Simulation summary

We ran RPBE on the (010) surface of TaNbWC3 (Imm2) (4.4 Å film) (remark: doubtful: it includes the strain energy of another functional's geometry) and found that its surface energy is 1.16 J/m².
We ran MEAM (force field) on the (110) L10 NiCu surface (6.9 Å thick) and found that its surface energy is 1.57 J/m².
We ran GGA-PBE on the (11-20) Nb2SC MAX phase surface (8.2 Å thick) (remark: doubtful: it includes the strain energy of another functional's geometry) and found that its surface energy is 1.96 J/m².
When the (110) delta-titanium hydride surface (7.7 Å thick) is calculated with MACE-MPA-0 (machine-learned potential), the surface energy is 1.79 J/m².
When the (001) LiAg surface (I41/amd, tetragonal) (9.1 Å thick) is calculated with PBE+D4 (remark: doubtful: it includes the strain energy of another functional's geometry), the surface energy is 0.89 J/m².
We ran GGA-PBE on the (010) Hf4CN surface (Cmmm, orthorhombic) (7.6 Å thick) and found that its surface energy is 2.12 J/m².
When the (001) surface of Te (Pm-3m) (9.6 Å film) is calculated with PET-OMat-S (machine-learned potential), the surface energy is 0.01 J/m².
When the (100) surface of CdHg4S5 (Imm2) (8.3 Å film) is calculated with GGA-PBEsol, the surface energy is 0.26 J/m².
We ran PET-MAD-S 1.6 (machine-learned potential) on the (11-20) surface of GeSiC2 (R3m) (9.5 Å film) and found that its surface energy is 2.05 J/m².
We ran rSCAN on the (100) PbFCl-type barium hydride chloride surface (11.1 Å thick) (remark: doubtful: it includes the strain energy of another functional's geometry) and found that its surface energy is 0.49 J/m².
We ran r²SCAN on the (001) surface of AuO2 (I41/amd) (9.5 Å film) (remark: doubtful: it includes the strain energy of another functional's geometry) and found that its surface energy is 1.54 J/m².
We ran GGA-PBE on the (001) FeSi-type rhodium silicide surface (7.1 Å thick) and found that its surface energy is 1.36 J/m².
When the (11-20) CuPt-type In0.5Al0.5P surface (6.1 Å thick) is calculated with GGA-PBEsol (remark: doubtful: it includes the strain energy of another functional's geometry), the surface energy is 0.84 J/m².
We ran GGA-PBEsol on the (010) TiTaAl4 surface (Amm2, orthorhombic) (3.9 Å thick) and found that its surface energy is 2.01 J/m².
We ran r²SCAN on the (001) surface of HfVO4 (P21/c) (5.1 Å film) (remark: doubtful: it includes the strain energy of another functional's geometry) and found that its surface energy is 1.08 J/m².
We ran MACE-MPA-0 (machine-learned potential) on the (100) CeRuPO surface (P4/nmm, tetragonal) (8.0 Å thick) and found that its surface energy is 1.43 J/m².
We ran WC on the (010) ordered GaP0.8As0.2 surface (Cm, monoclinic) (3.9 Å thick) (remark: doubtful: it includes the strain energy of another functional's geometry) and found that its surface energy is 0.65 J/m².
When the (010) B33 ZrNi surface (15.0 Å thick) is calculated with PET-OMat-S (machine-learned potential), the surface energy is 1.29 J/m².
When the (11-20) In2GaAl2P5 surface (R3m, rhombohedral) (6.0 Å thick) is calculated with GGA-PBEsol, the surface energy is 0.85 J/m².
When the (10-11) PdNi surface (R-3m, rhombohedral) (4.6 Å thick) is calculated with r²SCAN (remark: doubtful: it includes the strain energy of another functional's geometry), the surface energy is 1.76 J/m².
When the (101) Ta2Co surface (I4/mcm, tetragonal) (5.8 Å thick) is calculated with GGA-PBE, the surface energy is 2.80 J/m².
We ran MACE-MPA-0 (machine-learned potential) on the (110) surface of rock-salt MnO (Fm-3m) (6.3 Å film) (remark: not the ground state) and found that its surface energy is 1.31 J/m².
We ran PET-OMat-S (machine-learned potential) on the (11-20) Ga3AlP2As2 surface (R3m, rhombohedral) (5.9 Å thick) and found that its surface energy is 0.71 J/m².
When the (10-10) B6N3AsP2 surface (P31m, trigonal) (8.7 Å thick) is calculated with PET-OMAD-S (machine-learned potential), the surface energy is 0.00 J/m².
When the (11-20) surface of Be3HgS2Se2 (R3m) (9.1 Å film) is calculated with PET-OMAD-S (machine-learned potential), the surface energy is 0.22 J/m².
When the (010) InGaPAs surface (Cm, monoclinic) (8.1 Å thick) is calculated with GGA-PBEsol, the surface energy is 0.64 J/m².
We ran GGA-PBE on a (010) slab of tantala (Ta2O5) (Pmmn, orthorhombic) (13.0 Å thick) (remark: doubtful: it includes the strain energy of another functional's geometry) and found that its surface energy is 0.55 J/m².
We ran LDA+U on the (111) surface of Cu2O (Pn-3m) (4.9 Å film) (remark: doubtful: it includes the strain energy of another functional's geometry) and found that its surface energy is 1.19 J/m².
When the (0001) α-quartz germania surface (P3221, trigonal) (7.6 Å thick) is calculated with GGA-PBE, the surface energy is 0.85 J/m².
When the (001) bronze-phase titanium dioxide surface (12.7 Å thick) is calculated with Buckingham (force field), the surface energy is 1.04 J/m². Experimentally, TiO2 (rutile, P42/mnm) has a mean surface energy of 2.2 J/m² (anhydrous surface).
We ran SevenNet-0+D3(BJ) (machine-learned potential) on the (11-20) anti-CdCl2-type caesium oxide surface (14.4 Å thick) and found that its surface energy is 0.31 J/m².
We ran EAM (force field) on the (100) MgAg3 surface (I4/mmm, tetragonal) (6.1 Å thick) and found that its surface energy is 0.80 J/m².